- body-centered cubic Mo: DFT (PBEsol) density of states within about 0.2 eV of the Fermi level 0.617 states/eV per atom, mean Fermi velocity 8.045 10⁵ m/s
- Li-Nb-Co-Al compound LiNbCoAl (#216): SG4 elastic constant C44 117.1 GPa, median energy of the optical transitions 2.152 eV, Poisson's ratio (Hill average) 0.231, longitudinal speed of sound in a polycrystal 6.936 km/s, transverse speed of sound in a polycrystal 4.101 km/s, elastic Debye temperature 578.1 K
- Ta-Al compound TaAl₂ (#181): DFT (r2SCAN) formation energy -0.08 eV/atom
- lanthanum yttrium indium oxide (La₂Y₂In₂O) (#139): optB86b-vdW formation energy -1.27 eV/atom
- magnesium zinc vanadium oxide (Mg₃ZnV₂O₈) (#166): MACE-MPA-0 (machine-learned potential) volume 10.9 Å³/atom
- niobium tungsten molybdenum telluride (NbWMoTe₆) (#156): r2SCAN+rVV10 volume 26.2 Å³/atom
- W-Ir-Ni compound W₂Ir₃Ni₃ (#187): SevenNet-l3i5 (machine-learned potential) lowest optical phonon at the zone centre (negative if imaginary) 71.84 cm⁻¹
- Fe-Pd compound Fe₃Pd (#59): DFT (r2SCAN) density 8.677 g/cm³, mean distance to the nearest neighbour 2.525 Å, lattice constant a 4.401 Å, lattice constant b 5.072 Å, lattice constant c 4.697 Å, mean distance from the Fe site to its 12 nearest neighbours 2.653 Å
- Nb₄Ge₂BC (#149): DFT-LDA (remark: doubtful: it includes the strain energy of another functional's geometry) formation energy -0.61 eV/atom
- RhPt3 (P4/nmm): DFT (PBEsol) volume 14.6 Å³/atom
- Sc4RhCu3 (P4/mmm): hybrid DFT (HSE06) formation energy -0.51 eV/atom
- Rb₂GeBr₂I₂ (#139), +2% biaxial strain in the (001) plane: DFT-LDA hole mass (harmonic mean over directions) 0.161 m_e, energy relative to the unstrained cell 4.453 meV/atom, mean in-plane stress, positive in tension 0.995 GPa